The reaction Si-O + H2O → Si-OH + H-O of one molecule with one Si-O bond in Si42C10O64 model of amorphous silicon oxycarbide containing 9 at.% carbon and no hydrogen (representative site, bond length 1.63 Å, first shell of attacked Si: 3 O + 1 C, first shell of leaving O: 2 Si at 139° to the bond, product-state value) was studied in r²SCAN+rVV10 (remark: the glass is a bond-switching model; other bonds change too), where its q_Bader(attacked Si) equals 3.06 e, its net Bader charge on the departing O equals -1.47 e, its Bader charge on the O atom of the molecule equals -1.56 e and its Bader charge q(H) of the transferred atom equals 0.65 e. The reaction Si-H + HCl → Si-Cl + H2 of one molecule with one Si-H bond in hydrogenated amorphous silicon-carbon alloy (a-SiC:H) with 42 at.% H (model composition Si40C44H60) (at one 1.48 Å bond picked as typical, with the attacked Si bonded to H at 1.48, C at 1.92, C at 1.93 and C at 2.03 Å, and the leaving H to 1 Si, before the molecule comes) was studied in r²SCAN+rVV10 (remark: the glass is a bond-switching model), where its q_Bader(attacked Si) equals 2.59 e and its net Bader charge on the departing H equals -0.66 e. Within r²SCAN+rVV10, the reaction Si-O + NH3 → Si-NH2 + H-O of one molecule with one Si-O bond in P2O5-SiO2 glass with an atomic ratio Si:P of 8:1 (model composition Si32P4O74) (transition structure for scission of a representative 1.61 Å bond in a 156° Si–O–Si bridge, target Si bound to 4 O, departing O to 2 Si) (remark: the glass is a bond-switching model; the attacked bond doesn't fully break; a higher saddle may lie on the way) is found to have a q_Bader(attacked Si) of 3.24 e, a net Bader charge on the departing O of -1.53 e, a Bader charge on the N atom of the molecule of -1.59 e and a Bader charge q(H) of the transferred atom of 0.56 e. The reaction Si-N + NH3 → Si-NH2 + H-N of one molecule with one Si-N bond in Si-rich hydrogenated amorphous silicon nitride (a-SiN:H, 13 at.% H, Si52N56H16 supercell) (at one 1.78 Å bond picked as typical, with the attacked Si bonded to 3 N and 1 Si, and the leaving N to 3 Si at angles of 116° and 122° to the bond, before the molecule comes) was studied in r²SCAN+rVV10 (remark: the glass is a bond-switching model), where its q_Bader(attacked Si) equals 2.24 e and its net Bader charge on the departing N equals -2.30 e. Within r²SCAN+rVV10, the reaction Si-O + H2O → Si-OH + H-O of one molecule with one Si-O bond in SiO2 (amorphous, densified) (in the product state after cleavage of one typical Si–O bond (length 1.63 Å, Si–O–Si angle 131°, Si center bound to 4 O, departing O to 2 Si)) (remark: the glass is a bond-switching model; the attacked bond doesn't fully break) is found to have a q_Bader(attacked Si) of 3.26 e, a net Bader charge on the departing O of -1.54 e, a Bader charge on the O atom of the molecule of -1.43 e and a Bader charge q(H) of the transferred atom of 0.69 e. The reaction Si-F + NH3 → Si-NH2 + HF of one molecule with one Si-F bond in fluorosilicate glass (SiOF) with 7% F (modelled as Si36F8O68) (at one 1.58 Å bond picked as typical, with the attacked Si bonded to F at 1.58, O at 1.60, O at 1.62 and O at 1.62 Å, and the leaving F to 1 Si, at the transition state) was studied in r²SCAN+rVV10 (remark: the glass is a bond-switching model), where its q_Bader(attacked Si) equals 3.24 e, its net Bader charge on the departing F equals -0.80 e, its Bader charge on the N atom of the molecule equals -1.53 e and its Bader charge q(H) of the transferred atom equals 0.60 e. The reaction Si-C + H2O → Si-OH + H-C of one molecule with one Si-C bond in hydrogenated amorphous silicon carbon nitride (SiCN:H) with 39 at.% H (model composition Si36N22C28H54) (at one 1.89 Å bond picked for a low product, with the attacked Si bonded to 1 H, 1 N and 2 C, and the leaving C to 1 H and 3 Si at angles of 90°, 110° and 146° to the bond, in the product) was studied in r²SCAN+rVV10 (remark: the glass is a bond-switching model), where its q_Bader(attacked Si) equals 2.95 e, its net Bader charge on the departing C equals -1.44 e, its Bader charge on the O atom of the molecule equals -1.45 e and its Bader charge q(H) of the transferred atom equals 0.00 e. Within r²SCAN+rVV10, the reaction Si-O + CH3OH → Si-OCH3 + H-O of one molecule with one Si-O bond in organosilicate glass (SiCOH) with two methyl groups to three Si (modelled as Si27C18O45H54) (at one 1.62 Å bond picked as typical, with the attacked Si bonded to 4 O, and the leaving O to 2 Si at an angle of 139° to the bond, with the molecule beside it, before it reacts) (remark: the glass is a bond-switching model) is found to have a q_Bader(attacked Si) of 3.26 e, a net Bader charge on the departing O of -1.65 e, a Bader charge on the O atom of the molecule of -1.18 e and a Bader charge q(H) of the transferred atom of 0.62 e.